Calculated properties

DFT (r2SCAN) run on wurtzite beryllia (P6_3mc, no. 186), pair made of an O monovacancy and interstitial H (V_{O}–H_{i}), charge -3, C1 symmetry, local vibrational mode: the highest of 3, mainly a stretch of Be-H (remark: rough, as the stretch pulls hard on its neighbours) finished: harmonic vibrational frequency = 2096 1/cm, harmonic vibrational frequency (104-site supercell, single k-point) = 2084 1/cm, harmonic wavenumber with deuterium substituted for the hydrogen atom of the defect = 1539 1/cm
DFT (r2SCAN) run on amorphous In-Ga mixed oxide with a molar In-to-Ga ratio of 1:5, Ga atom (bonded to 5 O; 3.23 Å from the defect) at an O vacancy holding one H (charge -1; as H on metal; the missing O was bonded to 1 In and 2 Ga; nearest metals Ga at 1.3 Å, Ga at 1.8 Å, In at 2.4 Å, Ga at 3.1 Å and Ga at 3.6 Å) (remark: such values missed their lab check; a learned potential made the glass; the structure isn't a minimum in HSE06; it may ionize in a larger cell; metals trap two of the electrons, and in HSE06 such forms are almost never as stable as charge +1) finished: quadrupole interaction constant C_Q of the ⁷¹Ga nucleus = -12.4 MHz, η (EFG) = 0.60